First-principles data

| formula | space group | system | method | remark | result |
|---|---|---|---|---|---|
| InGaZnO4 | P2/m | defect pair of a tungsten-for-indium substitution and a vacant zinc site (W_In–Vac_Zn), Ga/Zn order: rows, net charge: +2, spin: 1/2, site: In (6 O, d_avg = 2.19 Å), approx. point group: C1 | PBEsol on HSE06 geometries | not fully relaxed | net spin on all the Ga atoms -0.01 electrons; net spin on all the In atoms 0.00 electrons; net spin on all the O atoms 0.97 electrons; net spin on all the W atoms 0.00 electrons; net spin on all the Zn atoms 0.05 electrons |
| Mo(110), with half a layer of O in threefold hollows (2×1) | - | reaction RuO4 → RuO3* + O*, 1.12 nm² cell | r²SCAN+rVV10 | not checked against measurements; other bonds change too | reaction energy (from the separated reactants to the adsorbed products) -6.95 eV |
| amorphous SiO2 with 4.1 OH per nm² | - | reaction Ru(acac)2(CO)2 → Ru(acac)2(CO)* + CO (Ru(acac)2(CO)2 = bis(acetylacetonato)dicarbonylruthenium) at a full inhibitor layer of bis(dimethylamino)dimethylsilane (bound by SiMe2(NMe2)2 + H* → SiC4H12N* + C2H7N; 2.1 per nm²), 1.45 nm² cell | HSE06-D3(BJ)//r²SCAN+rVV10 | not checked against measurements; one patch of a glass that a learned potential made; the slab has a lower form | transition-state energy (relative to the separated reactants) 1.52 eV; activation barrier (from the adsorbed state) 2.36 eV; shift of the transition-state energy by the inhibitor (inhibited less uninhibited surface, each at its best site) 0.98 eV; reaction energy (from the separated reactants to the adsorbed products) 1.37 eV; reaction energy (from the separated reactants to the separated products) 1.30 eV |
| Cu2O(100) with 5.6 bridging OH/nm² (model of native copper oxide) | - | bis(ethylcyclopentadienyl)ruthenium adsorbed on a full inhibitor layer of bis(dimethylamino)dimethylsilane (bound by SiMe2(NMe2)2 + H* → SiC4H12N* + C2H7N; 1.4 per nm²), less one molecule per cell,, 1.43 nm² surface unit cell | transition-state theory on r²SCAN+rVV10 | not checked against measurements; with estimated vibrations | Arrhenius activation energy of molecular desorption (250 °C) 1.16 eV; log10 of the prefactor of molecular desorption in s⁻¹ (250 °C) 18.2; log10 of the rate constant of molecular desorption in s⁻¹ (150 °C) 4.4; log10 of the rate constant of molecular desorption in s⁻¹ (250 °C) 7.0; log10 of the rate constant of molecular desorption in s⁻¹ (350 °C) 8.8 |
| amorphous Si4O5N2 network | - | reaction Si-O + NH3 → Si-NH2 + H-O of one molecule with one Si-O bond, transition state for one representative 1.61 Å bond, attacked Si coordinated to 3 O and 1 N, leaving O coordinated to 2 Si at 131° to that bond | r²SCAN+rVV10 | a learned potential made the glass; the attacked bond doesn't fully break | imaginary wavenumber with the rest of the glass held still 247 cm-1; distance from the attacked Si to the leaving O 1.82 Å; distance from the attacked Si to the molecule's N 1.76 Å; distance from the molecule's N to the transferred H 1.57 Å; distance from the leaving O to the transferred H 1.04 Å |
| gas-phase dissociative electron attachment e⁻ + HfCl3(Me-amd) → HfCl3 + Me-amd⁻ | - | Me-amd: N,N'-dimethylacetamidinato | PBE0-D3(BJ)//ωB97X-D3(BJ) | not checked against measurements | thermochemical threshold energy at 0 K 3.48 eV |
| bare W(110) | - | reaction MoO2Cl2 → MoO2Cl* + Cl* at a full inhibitor layer of aniline (bound by aniline → C6H6N* + ½ H2; 2.0 per nm²), 1.48 nm² cell | rev-vdW-DF2//r²SCAN+rVV10 | not checked against measurements; an unconfirmed saddle | transition-state energy (relative to the separated reactants) -4.43 eV |
| atomic H adsorbed on Cu(100), with half a layer of Cl in fourfold hollows (c(2×2)) | - | coverage of 0.99 × 10¹⁴ cm⁻² | rev-vdW-DF2 | not checked against measurements | adsorption energy (negative if bound) -2.31 eV; adsorption energy (against half a free H2 molecule) 0.12 eV |
| c-Si | - | niobium interstitial (Nb_i), charge +1, spin 1, about C3v symmetry, nucleus: Si with 4 Si at 2.35 to 2.36 Å, 4.52 Å from the atom with the most spin, mean of 3 alike | PBEsol on HSE06 geometries | sensitive to the k-mesh | net spin on the atom (in its Voronoi cell) 0.009 electrons |
| amorphous In-Ga-Zn oxide (In:Ga:Zn = 4:1:1) | - | In atom (bonded to 6 O; 3.20 Å from the defect) at interstitial H (charge -1; as a hydroxyl; nearest metals In at 2.5 Å, Zn at 2.6 Å, In at 2.7 Å, In at 2.7 Å and In at 3.0 Å) | LAK on r²SCAN geometries | such values missed their lab check, which had only other elements; a learned potential made the glass; it may ionize in a larger cell; metals trap two of the electrons, and in HSE06 such forms are almost never as stable as charge +1 | quadrupole coupling C_Q of ¹¹⁵In 191 MHz |
| gaseous SiHFBrI⁻ | - | doublet, anion of: bromofluoroiodosilane | ωB97X-D3(BJ) | - | Hirshfeld charge on the Si atom 0.13 e; Hirshfeld charge on the H atom -0.11 e; Hirshfeld charge on the F atom -0.25 e; Hirshfeld charge on the Br atom -0.36 e; Hirshfeld charge on the I atom -0.42 e; Hirshfeld spin population on the Si atom 0.51 |
| bare Co(0001) | - | surface Co atom (bonded to 9 Co, and to O of the adsorbate; 0.2 Å above the adsorbate-free surface's top heavy atom) beside intact adsorbed EtOH, coverage 1.19 per nm² | r²SCAN+rVV10 | - | shortest bond length Co-Co 2.48 Å; longest bond length Co-Co 2.50 Å; bond length Co-O (to the adsorbate) 2.12 Å |
| the gas-phase dissociative electron attachment e⁻ + NbF4 → NbF3 + F⁻ | - | - | PBE0-D3(BJ)//ωB97X-D3(BJ) | not checked against measurements; a ground state's spin is unsure | thermochemical threshold energy at 0 K 2.38 eV |
| HfZrO4 | P-1 | Na on Zr's site, an ordered alloy, in the growth that favours it most, with chemical potentials relative to the elements of -2.29 eV for Na and -9.04 eV for Zr | r²SCAN with HSE06 band edges + a polaron self-interaction correction | not checked against measurements | formation energy with Fermi level at valence band top (charge -2) 7.45 eV |
| C–N bond scission in CN* to give C* + N* on the Ru(0001) surface precovered with 3.9 CN/nm² | - | 1.02 nm² surface supercell | optB88-vdW//rev-vdW-DF2 | not checked against measurements | reaction energy (each species adsorbed separately) -0.43 eV |
| Sn(NMe2)4 adsorbed on a free monolayer of MoS2, with one top S in 16 missing | - | molecular adsorbate, areal density 0.72 nm⁻² | ωB97M-V//r²SCAN+rVV10 | not checked against measurements | adsorption energy (negative if bound) -0.95 eV |
| fluorinated rutile SnO2(110), with 4.7 terminal F and 4.7 bridging F per nm², after adsorbing 6.2 HF per nm² | - | 1.29 nm² cell | r²SCAN+rVV10 | a rebuilt layer, which a real surface needn't reach; sensitive to the slab's thickness | number of broken back bonds in the cell 10 |
| an isolated pair of neutral C and Ti atoms | - | lowest electronic state found, head-on collision, by centre-of-mass energy | scalar-relativistic LDA | not checked against measurements | distance of closest approach (at 1 eV) 1.166 Å; distance of closest approach (at 3 eV) 1.128 Å; distance of closest approach (at 10 eV) 1.034 Å; distance of closest approach (at 30 eV) 0.895 Å; distance of closest approach (at 100 eV) 0.705 Å; distance of closest approach (at 300 eV) 0.520 Å |
| reaction Ti(C6H6)2* → Ti(cyclo[CCHCHCHCHCH])(C6H6)* + H* on Al-terminated γ-TiAl(110) | - | - | harmonic transition-state theory on RPBE//rev-vdW-DF2 | may include the slab's own magnetism; the barrier may be too low, as DFT didn't follow the whole path | log10 of the backward rate constant in s⁻¹ (300 °C, per site at unit coverages) 0.0; log10 of the reaction probability per collision from the gas (300 °C) -12.7 |
| D022 Al3Ti | I4/mmm | at the r2SCAN equilibrium geometry | HSE06 + Boltzmann transport with a constant mean free path | the same calculation in r2SCAN missed its lab check | apparent carrier density from the size of the mean Hall coefficient at 295 K 2.77 ×10²² cm⁻³; Hall mobility at 295 K per nm of mean free path 1.56 cm²/(V s) |
| SiF3N(CH3)2 dissociation into N(CH3)2 and SiF3 on the Si-terminated (011) surface of PtSi (lattice axes b < a < c) | - | - | rev-vdW-DF2 | - | N-Si distance in the transition state (breaking bond) 1.91 Å; magnitude of the transition state's imaginary frequency (rigid slab) 89 cm-1; net Bader charge on the adsorbate in the transition state -0.29 e; zero-point correction to the forward barrier -0.02 eV |
| the aqueous oxidation of the Si-Si bond of Si(OH)F2-SiH3 (a cluster model of silicon) by H2O2 | - | 3 further explicit waters, etchant at 1 mol/L, multistep oxidation | ωB97M-V/C-PCM//B3LYP-D4 | this method missed its lab check; in ωB97M-V/SMD it lies below a neighboring minimum, so is no barrier from that side | Gibbs energy of the first transition state relative to the separated reactants (Si-O forms and H transfer, 25 °C) 45.5 kJ/mol |
| amorphous In-Ga oxide (In:Ga = 3:1) | - | In atom (bonded to 5 O; 3.45 Å from the defect) (the lower in coupling of 2 such) at an O vacancy holding one H (charge -1; as H on metal; the missing O was bonded to 2 In and 1 Ga; nearest metals In at 2.0 Å, In at 2.0 Å, In at 3.4 Å, In at 3.4 Å and In at 3.5 Å) | HSE06 on r²SCAN geometries | such values missed their lab check, which had only other elements; a learned potential made the glass; metals trap two of the electrons, and in HSE06 such forms are almost never as stable as charge +1; the sign means little, as η is near 1 | quadrupole coupling C_Q of ¹¹⁵In -199 MHz |
| fluorinated wurtzite ZnO(0001) (5.6 bridging F/nm²) after adsorption of 0.9 HF/nm² | - | surface unit cell of 1.08 nm² | r²SCAN+rVV10 | a rebuilt layer, which a real surface needn't reach; from a provisional projection; the polar slab has an unscreened field | mean ICOHP of the intact back bonds to F, O before the modification (surface Zn bonded to 1 F of the added atoms) -1.65 eV; mean ICOHP of the intact back bonds to F, O after the modification (surface Zn bonded to 1 F of the added atoms) -1.57 eV |